First-principles data

formula & space group & case & method & result \\
\hline
ScIn2Ga2N5 & #8 & - & r2SCAN & V/N 13.6 Å³ per atom \\
HfZrV4 & #216 & tantalum on the hafnium site, substituted fraction x = 1/4 & PBEsol & average DOS within approximately ±0.4 eV of the Fermi level 1.768 states/eV per atom \\